| Crystal | Space group | System | Theory | Result |
|---|---|---|---|---|
| NiPdSn8 | C222 | - | BEEF-vdW | density of states within about 0.4 eV of the Fermi level 0.444 states/eV per atom; energy of mixing from PdSn4 and NiSn4 in the Ccce structure -1.060 meV/atom |
| MoTa₇ | Pmmm, orthorhombic | vanadium substituting for Ta (site 4 of 5), 1/28 substitution | HISS | density of states within about 0.4 eV of the Fermi level 0.877 states/eV per atom |
| BaInSr₂ | P4mm, tetragonal | - | HISS+SOC | density of states within about 0.4 eV of the Fermi level 0.733 states/eV per atom |
| Ge₂La₂Pd | C2/m, monoclinic | Ni substituting for Pd (Ni_Pd), 1/6 substitution | r²SCAN+rVV10 | density of states within about 0.4 eV of the Fermi level 0.564 states/eV per atom |
| C₄Hf₂TaV | R3̄m, rhombohedral | neutral N interstitial (Nᵢ), 32-atom supercell | HISS | density of states within about 0.4 eV of the Fermi level 0.218 states/eV per atom |
| HfNbTa | P3m1, trigonal | Zr substituting for Nb (Zr_Nb), 1/9 substitution | MS1 | density of states within about 0.4 eV of the Fermi level 1.228 states/eV per atom |
| Ba₅Ca | P4/mmm, tetragonal | neutral He interstitial (Heᵢ), 24-atom supercell | PBEsol | density of states within about 0.4 eV of the Fermi level 1.421 states/eV per atom |
| NbPdSi | Pnma, orthorhombic | Li substituting for Si (Li_Si), Li doping level: 25% | HSE06 | density of states within about 0.4 eV of the Fermi level 0.398 states/eV per atom |
| HfCu4Zn | F-43m | - | r2SCAN | density of states within about 0.4 eV of the Fermi level 0.266 states/eV per atom |
| CuZn₈ | I4/mmm, tetragonal | - | PBEsol | density of states within about 0.4 eV of the Fermi level 0.312 states/eV per atom |
| HfN₂W₃ | P4mm, tetragonal | neutral missing W atom (v_W) (site 2 of 3), 24-atom supercell | PBEsol | density of states within about 0.4 eV of the Fermi level 0.449 states/eV per atom |
| Cu₅RuTi₆ | P4mm, tetragonal | neutral Ti-on-Ru antisite (Ti_Ru), 48-atom supercell | r2SCAN | density of states within about 0.4 eV of the Fermi level 0.709 states/eV per atom |